r²SCAN with HSE06 band edges run on Ni2P contact on SiGe(110) (remark: this method failed its lab check) finished: E_c − E_F at the interface = 0.68 eV, E_F − E_v at the interface = 0.36 eV
r²SCAN with HSE06 band edges run on largely disordered Ti3Sc on amorphous HfO2 with 2 O/nm² between them (remark: a learned potential made the glass; doubtful) finished: E_F − E_v at the interface = 4.471 eV
r²SCAN+rVV10 run on F-43m AlSb(110) grown on P6_3mc BeO(11-20) finished: ideal work of separation = 0.12 J m-2, shortest nearest-neighbor distance across the interface = 2.07 Å, interface dipole Δ = 0.79 eV
r²SCAN+rVV10 run on Pm-3m TmMg(110) grown on F-43m TmNiSb(110) (remark: this method failed a lab check: work of separation) finished: ideal work of separation = 2.10 J m-2